bare monoclinic HfO2(-111), surface Hf atom (bonded to 6 O, and to O of the adsorbate; 1.3 Å below the adsorbate-free surface's top heavy atom; one of 2 alike) beside intact adsorbed HCOOH, coverage 0.76 per nm² by r2SCAN ΔSCF on r2SCAN+rVV10 geometries (remark: its lab check passed, but had no case like this; its calibration, in a metal, may not carry over; at best metastable, as a reacted form is lower; less sure for a transition metal in a compound) => Hf 4f7/2 core-electron binding energy (CEBE) from the adsorbate-free substrate's vacuum level on a scale anchored to one measured line 21.62 eV